Computed values

| compound | space group | method | net moment [μB/atom] |
|---|---|---|---|
| trigonal SnVS₄ | P-3m1 | r2SCAN+rVV10 | 0.19 |